First-principles data

## AgAuIn₂ in Pmc2₁, #26, (1+1) SL
r²SCAN results
E_form: -0.14 eV atom⁻¹

## TaRuGe in Pnma
optB86b-vdW results
remark: doubtful: it includes the strain energy of another functional's geometry
E_form: -0.33 eV atom⁻¹

## Ir₂GaGe in Pmc2₁, #26, (1+1) SL
PET-OMat-S (machine-learned potential) results
E_form: -0.29 eV atom⁻¹

## Nb₄Te₄SeS in Cm, #8, (1+1) SL
r²SCAN results
E_form: -0.73 eV atom⁻¹

## Ba₃SSe₂ in P3̄m1, #164
HSE results
E_form: -2.30 eV atom⁻¹

## LaCl₂I in P2₁/m, #11
GGA-PBEsol results
E_form: -2.27 eV atom⁻¹

## Rb₂Cd₂SbBi in P4mm, #99
r²SCAN results
E_form: -0.47 eV atom⁻¹

## Ba₂PtAu in R3m, #160
GGA-PBEsol results
E_form: -0.59 eV atom⁻¹